DFT results

When an O atom (bonded to 1 In and 2 Zn; 3.51 Å from the defect) at interstitial H (charge -1; as a hydroxyl; nearest metals Zn at 2.3 Å, In at 2.5 Å, In at 2.6 Å, In at 3.0 Å and Ga at 3.5 Å) in amorphous InGaZnO4 of low density (5.53 g/cm³) is calculated with r2SCAN (remark: such values missed their lab check; a learned potential made the glass; metals trap two of the electrons, and in HSE06 such forms are almost never as stable as charge +1; includes a lasting rearrangement of the glass), the quadrupole coupling C_Q of ¹⁷O is 3.88 MHz and the field-gradient asymmetry η is 0.45.

When the reaction HfCl4 → HfCl3* + Cl* on amorphous SiO2 with 4.1 Si-CH3 per nm² (1.45 nm² cell, gas at 10 Pa) is calculated with transition-state theory on rev-vdW-DF2//r2SCAN+rVV10 (remark: this method missed its lab check on sticking probabilities; an unconfirmed saddle; may include the release of crowding strain; one patch of a glass that a learned potential made; the slab may have a lower form; with estimated vibrations), the log10 of the net rate per site in s⁻¹, ignoring competing reactions (150 °C) is -13.3, the log10 of the net rate per site in s⁻¹, ignoring competing reactions (250 °C) is -10.7, the log10 of the net rate per site in s⁻¹, ignoring competing reactions (350 °C) is -8.9 and the log10 of the net rate per site in s⁻¹, ignoring competing reactions (450 °C) is -7.6.

When a C atom (in C4H12NSi; bonded to 3 H and N; one of 2 alike) of the adsorbed product of the step O-H* + SiMe2(NMe2)2 → O-SiMe2(NMe2)* + HNMe2 on hydroxylated monoclinic HfO2(-111), with 2.3 terminal OH and 2.3 bridging OH per nm² (coverage 0.76 per nm²) is calculated with r2SCAN ΔSCF on r2SCAN+rVV10 geometries (remark: its lab check passed, but had no case like this; the product may have lower forms), the core-level C 1s binding energy (from the vacuum level of the adsorbate-free surface, calibrated to one measured line) is 290.49 eV.